Q: What does HSE06 give for the In_Hg defect in CdHgZn2Se4 [Pmm2] (1 in 4) (remark: doubtful: it includes the strain energy of another functional's geometry)?
A: The substitution energy is 0.3 eV.

Q: What does HSE06 give for the (100) face of Y3Pd [Pnma] (10.4 Å film)?
A: The WF is 2.8 eV.

Task: estimate the r2SCAN result for the (010) face of Rh3CuZn2 [Cmmm] (6.3 Å film).
Answer: WF 4.9 eV

Task: estimate the vdW-DF2 result for the (0001) face of ScFe6Ge4 [R-3m] (6.5 Å film) (remark: not the ground state; doubtful: it includes the strain energy of another functional's geometry).
Answer: surface energy σ 1.0 J m-2